DFT results

HSE06-D3//r²SCAN+rVV10 run on H2O adsorbed on bare Si(111), with adatoms and rest atoms (2×2), coverage 0.65 per nm², intact (remark: the same calculation in r2SCAN+rVV10 missed its lab check) finished: E_ads (negative for stable adsorption) = -0.37 eV
PBEsol ΔSCF on r²SCAN+rVV10 geometries run on Ru(0001), with a quarter layer of O in hcp hollows (2×2), O atom (bonded to 3 Ru of the surface) of adsorbed atomic O, coverage 0.99 per nm² (remark: a bond of the surface opens) finished: O 1s core-level binding energy (CLBE, Fermi-level reference, aligned to one measured peak) = 530.40 eV
DFT (r2SCAN) run on melt-quenched amorphous InGaZnO4 (quench rate 270 K/ps), O atom (bonded to 3 In and 1 Zn; 3.57 Å from the defect) at interstitial H (charge -1; as a hydroxyl; nearest metals Zn at 2.5 Å, In at 2.7 Å, Ga at 2.9 Å, In at 3.0 Å and In at 3.0 Å) (remark: not checked against measurements; a learned potential made the glass; it may ionize in a larger cell; metals trap two of the electrons, and in HSE06 such forms are almost never as stable as charge +1; without the cell's charged background, about 0.2 eV higher per unit of positive charge; with the core hole its sign may differ) finished: initial-state oxygen 1s core-electron binding energy minus its mean value in the film without defects = -0.36 eV, initial-state chemical shift of the O 1s XPS binding energy from the same atom's defect-free value = -0.52 eV
rev-vdW-DF2 run on CH3CO(ads) → CH3(ads) + CO(ads) on Mo(321) (remark: not checked against measurements) finished: reaction energy relative to isolated adsorbed species, without coadsorbate interactions = -0.41 eV
r²SCAN+rVV10 run on hydroxyl-covered monoclinic HfO2(001) with a bridging OH density of 7.6 × 10¹⁴ cm⁻², Mo atom (in ClMoO2; bonded to 2 O and Cl, and to 3 O of the surface) of the adsorbed product of the step O-H* + MoO2Cl2 → O-MoO2Cl* + HCl, surface coverage 0.95 nm⁻² (remark: the product may have lower forms) finished: minimum Mo–O bond length = 1.69 angstrom, largest bond length d(Mo–O) = 1.75 angstrom, Mo–Cl bond length = 2.37 angstrom, distance from Mo to the nearest surface O atom = 1.98 angstrom, largest Mo(adsorbate)–O(surface) bond distance = 2.23 angstrom, height z (z = 0 at the top heavy atom of the adsorbate-free surface) = 1.0 angstrom
PBEsol (partly with r²SCAN force constants) + T-matrix and Boltzmann transport run on beta-trisilicon tetranitride, platinum-on-silicon substitution, q = -4, Pt relaxed off-site, no electron–phonon scattering, defect density 1e20 cm⁻³, isotropic average (remark: the same calculation in r2SCAN missed its lab check on dopants that give free carriers; this method makes the pure crystal's conductivity far too high) finished: lattice thermal conductivity at 300 K with defect scattering from the mass difference only = 57.2 W/(m·K)
ωB97X-D3(BJ) run on gaseous Rh(NH2NH)(PF3)2 finished: magnitude of the dipole moment = 4.47 D
ωB97M-V//ωB97X-D3(BJ) run on ion-pair production in the gas phase (e + HfCl(OH)3 → HfCl(OH)2⁺ + OH⁻ + e) (remark: not checked against measurements) finished: thermodynamic threshold (T = 0 K) = 10.87 eV